Y2I3 (C2/m) / vdW-DF3-opt2 / total magnetic moment per atom: 0.00 μB/atom
Sc3PS2 (Immm), interstitial Ni / r2SCAN meta-GGA / E_b of one added Ni atom: -1.04 eV / ΔV_rel(Ni_i): 10.8 Å^3 / total magnetic moment of the cell with one extra Ni atom relative to the pristine cell: 0.00 μ_B
Sc2GeSe4 (Fd-3m, no. 227) / HSEsol / volume: 25.1 Å3/atom
Ta12Al (R-3m) / r2SCAN meta-GGA / heat of formation: 0.07 eV per atom
scheelite-type barium tungstate (I4_1/a, no. 88) / HSE06 (on a learned potential's structures, which DFT didn't relax again where its forces were small, with any size correction from that potential's own relaxations, and in HSE06's lattice) / 3D migration barrier of interstitial H (HSE06): 0.42 eV
SrNi5P2 (Immm, no. 71), (001) surface / r2SCAN meta-GGA / surface formation energy: 1.35 J/m^2
Ca2La2O5 (Cmce, no. 64) / r2SCAN meta-GGA / single-particle level of the hole polaron measured from the VBM: 1.94 eV / self-trapping energy E_ST of a hole: 0.572 eV
Zr3TaSi2 (Fmm2, no. 42), (110) surface / r2SCAN meta-GGA / surface formation energy: 2.32 J/m^2